Simulation summary

aminated monoclinic HfO2(001), with 3.8 bridging NH2 and 3.8 bridging OH per nm², C atom (in C4F5; bonded to 2 F and C; C-F 1.32 Å, C-C 1.33 Å) of reacted hexafluorobutadiene (split into C4F5 (on O) and F (on Hf)), coverage 0.95 per nm² / r2SCAN+rVV10 (remark: the surface is metastable, as it has a lower form; other products may be lower) / vertical distance above the highest heavy atom of the adsorbate-free surface: 2.8 angstrom